DFT results

gaseous CBr2I2, name: dibromodiiodomethane; r2SCAN-D4//ωB97X-D3(BJ) (remark: not checked against measurements); IP_ad (cation rearranges during geometry optimization) 8.89 eV; electron affinity (vertical) 1.56 eV; adiabatic electron affinity Eea 2.26 eV; first VDE of the corresponding monoanion 2.80 eV
the gas-phase ligand exchange NbF5 + AlI3 → NbF4I + AlFI2; CCSD(T)//ωB97X-D3(BJ) (remark: not checked against measurements); ΔH_rxn at 298 K 2.8 kJ/mol
thermal ALD of RhSi on silicon-terminated RhSi(011) (MnP structure type, b < a < c) with [RhCl(PF3)2]2 as the precursor followed by SiH3Cl as the co-reactant, doses: 10 Pa for 2 s then 100 Pa for 10 s, with 5 s purges; a mean-field microkinetic model on r2SCAN+rVV10//rev-vdW-DF2 (worse than guessing on published processes) (remark: this model missed its lab check; growth from the precursor alone may be false; some by-products' volatility is assumed; saturation is unsure, as dense layers rebuild the surface; no growth of RhSi; that may be false, as this functional puts deposition too far uphill); net Rh growth per cycle at 200 °C 0.00 atoms/nm²; net Si growth per cycle at 200 °C 0.00 atoms/nm²
SiOCH, modeled as methylated amorphous SiO2 with 2.8 Si-CH3 and 1.4 OH per nm², reaction O-[C4H12NSi]* + MoCl5 → O-MoCl4* + [C4H12NSi]Cl at a full inhibitor layer of bis(dimethylamino)dimethylsilane (bound by SiMe2(NMe2)2 + H* → SiC4H12N* + C2H7N; 0.7 per nm²), in-plane cell area 1.45 nm², pressure of the gas 10 Pa; transition-state theory on optB88-vdW//r2SCAN+rVV10 (remark: not checked against measurements; one patch of a glass that a learned potential made; the adsorbed precursor is ionized, so this holds only at about one per cell; the slab may have a lower form; with estimated vibrations); common logarithm of the forward reaction rate coefficient (per second, from the adsorbed state) at 400 °C -8.4
InGaZnO4 in P2/m, F on O's site next to Li on Zn's site, with its cations ordered, in its lowest form at each charge; DD-r2SCAN (remark: not checked against measurements); relaxation volume (charge state +2, electron reservoir at the VBM) 6.2 Å^3; relaxation volume of the defect with charge +2, electron chemical potential at the CBM 13.6 Å^3
Ru in P63/mmc, F migration by the interstitial mechanism; RPBE on rescaled r2SCAN geometries (remark: not checked against measurements; reaching this path from the most stable site may cost more); classical energy barrier to three-dimensional migration (no ZPE) 0.82 eV; migration energy Em for three-dimensional diffusion including r2SCAN ZPE 0.79 eV
gas-phase abstraction Ru(dmpd)2 + CH3 → Ru(CH3C(CH2)CHC(CH2)CH2)(dmpd) + CH4, dmpd: 2,4-dimethylpentadienyl; PBE0-D3(BJ)//ωB97X-D3(BJ) (remark: the same calculation in ωB97M-V missed its lab check on transition metals' reaction enthalpies); ΔH_rxn at 298 K -34.5 kJ/mol
Si0.5Ge0.5(100) with 13.1 O atoms per nm² adsorbed onto its 2×1 phase of doubly Cl-occupied dimers (one Cl on each atom), removal of one surface atom as GeCl(g), surface unit cell of 1.23 nm²; r2SCAN+rVV10 (remark: not checked against measurements; a rebuilt layer, which a real surface needn't reach; an upper bound; one random arrangement of the alloy); lowest removal energy found among the sites, with any ligands supplied by the surface 5.03 eV
CH3OH + I → CH3O + HI reaction with all species adsorbed on Mo(321); harmonic transition-state theory on r2SCAN+rVV10//rev-vdW-DF2 (remark: the same calculation in rev-vdW-DF2 missed its lab check on barriers); log10(kf/s⁻¹) at 200 °C, per site at unit coverages 2.8; log10(kf/s⁻¹) at 300 °C, per site at unit coverages 4.5; log10(kf/s⁻¹) at 400 °C, per site at unit coverages 5.7; log10(k_rev/s⁻¹) at 300 °C, per site at unit coverages 10.9
breaking of the Si-O bond in a cluster model of SiO2, Si(OSiH3)2(OH)-OSiH3, on reaction with H2SO4 in the aqueous phase, 1 M pre-complexed etchant, +3 explicit H2O, associative route; LC-ωPBE-D3(BJ)/SMD//B3LYP-D4 (remark: this method missed its lab check); maximum Gibbs energy rise from the reactants or any minimum to a later transition state at 25 °C 69.1 kJ/mol; per-bond log10 TST rate (rate in s⁻¹) for 1 M preassociated etchant at T = 25 °C 0.7
decomposition step of surface-bound cyclic CH2CH2CH2CH2CH2CH2CH2CH to cyclic CH2CH2CH2CH2CH2CH2CHCH plus adsorbed H on Al/Ir-terminated IrAl(110); RPBE//rev-vdW-DF2 (remark: not checked against measurements); energy of reaction with all species adsorbed separately -0.76 eV
an O vacancy in amorphous In-Ga-Zn oxide (In:Ga:Zn = 4:2:3), mean over 4 sites with 2 In + 1 Ga + 1 Zn around the O site, Fermi level at the conduction band minimum, against ½O2; HSE06 hybrid DFT (remark: a learned potential made the glass; not checked against measurements); formation energy of the defect in the +2 charge state 2.51 eV
Al(N(CH3)2)F2/NiAl(110) (Al/Ni-terminated); detailed balance with unit sticking on RPBE//rev-vdW-DF2 (remark: the same calculation in rev-vdW-DF2 missed its lab check on binding energies); base-10 logarithm of the desorption rate constant in s⁻¹ at 200 °C 7.0; base-10 logarithm of the desorption rate constant in s⁻¹ at 300 °C 9.0; base-10 logarithm of the desorption rate constant in s⁻¹ at 400 °C 10.3
a-Al2O3 with a surface OH coverage of 7.2 per nm², reaction O-[C6H15Si]* + MoCl5 → O-MoCl4* + [C6H15Si]Cl at a full inhibitor layer of butyl(dimethylamino)dimethylsilane (bound by SiMe2(nBu)(NMe2) + H* → SiC6H15* + C2H7N; 2.7 per nm²), less one molecule per cell,, in-plane cell area 1.11 nm², pressure of the gas 10 Pa; transition-state theory on rev-vdW-DF2//r2SCAN+rVV10 (remark: not checked against measurements; from a constrained structure, not a true saddle; one patch of a glass that a learned potential made; the reference layer relaxed to a lower form; the slab has a lower form; the true top may be higher; with estimated vibrations); common logarithm of the forward reaction rate coefficient (per second, from the adsorbed state) at 400 °C -1.8
Si–N bond cleavage by HF together with H3O⁺ in the silicon nitride cluster model Si(NHSiH3)(NH2)2-NHSiH3 in aqueous solution, 1 M pre-complexed etchant, +3 explicit H2O, associative route; ωB97M-V/SMD//B3LYP-D4 (remark: this method missed its lab check); Gibbs free energy of the fourth transition state (2 H transfers) relative to the separated reactants at 25 °C -53.6 kJ/mol; Gibbs free energy of the fourth intermediate (adduct) relative to the separated reactants at 25 °C -130.2 kJ/mol; ΔG(TS5, Si-N breaking) at 25 °C relative to separated reactants -93.2 kJ/mol; Gibbs energy ΔG of the post-reactive complex relative to the reactants at infinite separation (25 °C) -133.9 kJ/mol
clean Co(0001), reaction Hf(NMe2)4 → Hf(NMe2)3* + NMe2* (Hf(NMe2)4 = tetrakis(dimethylamido)hafnium) at a full inhibitor layer of 3-hexyne (bound by hexyne → C6H9* + ½ H2; 3.4 per nm²), less one molecule per cell,, 1.47 nm² surface unit cell; optB88-vdW//r2SCAN+rVV10 (remark: not checked against measurements; from a constrained structure, not a true saddle); saddle-point energy relative to the isolated reactants 1.18 eV; barrier height measured from the adsorbed state 2.22 eV
reaction MoHCp2* → MoCp2* + H* on Si-terminated Mo3Si(110); RPBE//rev-vdW-DF2; energy barrier for the surface reaction from the adsorbed initial state 0.40 eV
dissociation of adsorbed Ru(CO)3 into adsorbed Ru(CO)2 and adsorbed CO on the Ru/Si-terminated (110) surface of CsCl-type RuSi; r2SCAN+rVV10//rev-vdW-DF2 (remark: the same calculation in rev-vdW-DF2 missed its lab check); energy barrier for the surface reaction from the adsorbed initial state 0.64 eV
Si(001)-(2×1) slab with the remaining surface sites passivated by hydrogen, band of the antisymmetric deformation of CH3 bonded to Si (2 modes per cell) at the reacting site after the step SiH3CH3(g) → SiH2CH3* + H* (at the two atoms of one dimer (bare Ge and bare Ge)), 2.4 nm² supercell; DFT (PBEsol) (remark: the product may have lower forms); intensity-weighted band center in the harmonic approximation 1372 cm^-1
a-HfO2 with a surface OH coverage of 6.7 per nm², reaction O-H* + HfCp(OMe)3 → O-Hf(OMe)3* + CpH (HfCp(OMe)3 = (cyclopentadienyl)trimethoxohafnium) at a full inhibitor layer of bis(dimethylamino)dimethylsilane (bound by SiMe2(NMe2)2 + H* → SiC4H12N* + C2H7N; 1.7 per nm²), 1.19 nm² surface unit cell; r2SCAN+rVV10 (remark: one patch of a glass that a learned potential made); Bader charge on the reacting O atom in the transition state -1.34 e; Bader charge on the reacting H atom in the transition state 0.45 e; Bader charge on the reacting Hf atom in the transition state 2.65 e; Bader charge on the reacting C atom in the transition state -0.24 e
transition state of the gas-phase protolysis Pt(CH3)2(cod) + N2H4 → Pt(NH2NH)(CH3)(cod) + CH4, singlet path; cod: 1,5-cyclooctadiene; ωB97X-D3(BJ); distance between the Pt and C atoms of the bond being broken 2.46 Å; MBO of the breaking Pt–C bond 0.45; distance between the H and N atoms of the bond being broken 1.30 Å; MBO of the breaking H–N bond 0.39; length of the forming Pt–N bond 2.19 Å; MBO of the forming Pt–N bond 0.46
gas-phase reaction AlH2(iPr-amd) → AlH2(CH3) + CH3CH(CH3)NCNCH(CH3)CH3, iPr-amd: N,N'-diisopropylacetamidinate; RPBE//PBE0-D3(BJ) (remark: the same calculation in ωB97M-V missed its lab check on main-group barriers; a bond opens before this saddle, over an unknown barrier); activation enthalpy at 298 K (one step) 210.1 kJ/mol
amorphous In-Ga-Zn oxide (In:Ga:Zn = 5:1:3), Zn atom (bonded to 4 O at 1.90 to 2.01 Å), defect-free, quenched sample 2; r2SCAN with semicore states (remark: such values missed their lab check; a learned potential made the glass); C_Q (e²qQ/h) of ⁶⁷Zn 17.0 MHz
AlSb, boron-for-aluminum substitution (B_Al), with 1 × 10²⁰ cm⁻³ of charge-neutral defects; HSE06 (partly with r2SCAN force constants) + T-matrix and Boltzmann transport (remark: the same calculation in r2SCAN missed its lab check); phonon heat conductivity at a temperature of 200 K 52.4 W/m-K; phonon heat conductivity at a temperature of 400 K 28.6 W/m-K; phonon heat conductivity at a temperature of 600 K 19.6 W/m-K
amorphous ternary oxide containing gallium and zinc in a mole ratio of 5 to 1, O atom (bonded to 2 Ga and 1 Zn; 3.19 Å from the defect) at interstitial H (charge -1; as a hydroxyl; nearest metals Ga at 2.3 Å, Zn at 2.4 Å, Ga at 2.5 Å, Ga at 2.6 Å and Ga at 2.7 Å); LAK on r2SCAN geometries (remark: such values missed their lab check; a learned potential made the glass; metals trap two of the electrons, and in HSE06 such forms are almost never as stable as charge +1; includes a lasting rearrangement of the glass); C_Q (e²qQ/h) of ¹⁷O 3.99 MHz
Co(CH3C(O)CHC(CH2)O)(acac)2 adsorbed on Al/Co-terminated CoAl(110), acac: acetylacetonate; r2SCAN+rVV10//rev-vdW-DF2 (remark: the same calculation in rev-vdW-DF2 missed its lab check; close to its periodic image, so may depend on the cell's size; the slab's lower magnetic state isn't used); formation energy taking Co(s), CH4(g), H2O(g) and H2(g) as the reference states 14.48 eV
reaction Ti(CH3CH(CH2)CH3)(CH3)Cl2* → Ti(CH3C(CH2)CH3)(CH3)Cl2* + H* on Al-terminated γ-TiAl(110); RPBE//rev-vdW-DF2 (remark: further bonds break past the saddle); energy barrier for the surface reaction from the adsorbed initial state 0.90 eV
wurtzite-structure AlN with 27.1% of its cation sites occupied by Sc, (0001) film, biaxial strain ε = -1%, one Al35Sc13N48 quasirandom cell, no domain walls; r2SCAN+rVV10 (remark: not checked against measurements); piezoelectric modulus d33,f of a laterally clamped film along the surface normal 7.18 pm/V
Nb in place of Hf at the 180° domain wall on (100) in polar orthorhombic (Pca21) HfO2, with the tetragonal pattern kept and the polar layers in register, charge +1, defect at (0, 0, 0) of the non-polar parent's cell, one defect per 51 Å² of wall, wall moving with oxygen staying in its cation tetrahedron; r2SCAN+rVV10 (remark: not checked against measurements; the fixed cell favours places midway through a step; depends on the cell's width; uncorrected for its images' field, which can attract the wall); barrier to the wall stepping through the defect in the more favorable direction 0.513 eV; ΔE‡ of the domain-wall step through the defect, harder direction 0.516 eV; largest overall uphill energy for the domain wall to get past the defect, easier of the two directions 0.513 eV; highest overall energy barrier for domain-wall motion past the defect in the harder direction 0.516 eV
gas-phase dissociative electron attachment e⁻ + AsH2Ph → AsH2⁻ + Ph; CCSD(T)//ωB97X-D3(BJ) (remark: not checked against measurements); Eth (thermochemical, 0 K) 1.89 eV
reaction Ni(Cp)* + H* → Ni* + CpH* on Ni-terminated δ-Ni2Si(100) (axes b < a < c); optB88-vdW//rev-vdW-DF2 (remark: this method puts whole depositions too far uphill); energy of reaction with all species adsorbed separately -0.11 eV
ZrPtGa in P-62c, no. 190, structure optimized with r2SCAN; DFT (PBEsol); ⟨vF⟩ 2.54 ×10⁵ m/s